Simulation summary

Na$_2$TiV$_2$O$_6$ [C2/m]; r2SCAN+U; magnetic moment per atom 0.00 μB/atom
C$_{10}$H$_{18}$CaCl$_2$N$_2$O$_4$ [P2$_1$/c]; r2SCAN+rVV10; H 1s orbital occupancy per atom 0.7; occupied H 1s band center relative to the valence band maximum -5.07 eV; Cl 3p orbital occupancy per atom 5.7; occupied Cl 3p band center relative to the valence band maximum -0.44 eV